First-principles data

TiHfZr7 (No. 187) was studied in PET-OMAD-S (machine-learned potential), where its polycrystalline transverse sound velocity equals 2.261 km s⁻¹ and its Debye temperature from elastic wave velocities equals 271.6 K.

Ge2Mg2SeS2Te (No. 8) was studied in PET-MAD-S 1.6 (machine-learned potential), where its polycrystalline transverse sound velocity equals 2.607 km s⁻¹ and its Debye temperature from elastic wave velocities equals 306.4 K.

Within GFN1-xTB (tight binding), ordered AlAs0.75P0.25 (No. 221) is found to have a polycrystalline transverse sound velocity of 2.855 km s⁻¹ and a Debye temperature from elastic wave velocities of 373.4 K.

Within EAM (force field), W2Mo8AlNi (No. 2) is found to have a polycrystalline transverse sound velocity of 3.072 km s⁻¹ and a Debye temperature from elastic wave velocities of 408.9 K.

Within PET-OMAD-S (machine-learned potential), HfZrPt2GaBi (No. 82) is found to have a polycrystalline transverse sound velocity of 2.180 km s⁻¹ and a Debye temperature from elastic wave velocities of 264.0 K.

Na6TeSeH2 (No. 225) was studied in HSE, where its polycrystalline transverse sound velocity equals 2.662 km s⁻¹ and its Debye temperature from elastic wave velocities equals 324.2 K.

YSc3Al4O12 (No. 6) was studied in r²SCAN, where its polycrystalline transverse sound velocity equals 5.293 km s⁻¹ and its Debye temperature from elastic wave velocities equals 826.2 K.

Within LDA, Ca4SnGeTe6 (No. 12) is found to have a polycrystalline transverse sound velocity of 2.362 km s⁻¹ and a Debye temperature from elastic wave velocities of 251.7 K.

Ti2MoMn3 (No. 123) was studied in r²SCAN, where its polycrystalline transverse sound velocity equals 3.676 km s⁻¹ and its Debye temperature from elastic wave velocities equals 516.5 K.

Within PET-OMAD-S (machine-learned potential), Li4SnPbS4Se2 (No. 8) is found to have a polycrystalline transverse sound velocity of 1.835 km s⁻¹ and a Debye temperature from elastic wave velocities of 214.1 K.

Within PET-OMat-S (machine-learned potential), Ag4AlGa3Te8 (No. 1) is found to have a polycrystalline transverse sound velocity of 1.579 km s⁻¹ and a Debye temperature from elastic wave velocities of 167.2 K.

Cd3Hg2Se2S3 (No. 44) was studied in Stillinger-Weber (force field), where its polycrystalline transverse sound velocity equals 2.184 km s⁻¹ and its Debye temperature from elastic wave velocities equals 244.4 K.